First-principles data

PBEsol ΔSCF on r²SCAN+rVV10 geometries gives a C atom (in a molecule with no bond to the surface; bonded to H and 2 C; one of 2 alike) of intact adsorbed pyrrole on α-cristobalite SiO2(101) with 4.9 Q³ silanols/nm² (0.61 nm⁻² coverage) (remark: not checked against measurements) a core-level C 1s binding-energy shift (relative to C bonded to H and 2 C in gaseous pyrrole) of -0.03 eV.

r²SCAN ΔSCF on r²SCAN+rVV10 geometries gives a C atom (in C2F3O2; bonded to 2 O and C, and to Si of the surface) of reacted CF3COOH (split into C2F3O2 (on Si) and H (on Si)) on bare (100)-oriented silicon surface with asymmetric dimers in a primitive (2×2) pattern (0.85 nm⁻² coverage) (remark: not checked against measurements; other products may be lower) a ΔBE(C 1s) vs. C bonded to 2 O and C in CF3COOH(g) of -4.31 eV, a C 1s BE shift due to initial-state effects (ref. C bound to 2 O and C in CF3COOH vapour) of -0.78 eV and a C 1s BE shift due to final-state effects (ref. C bound to 2 O and C in CF3COOH vapour) of -3.53 eV.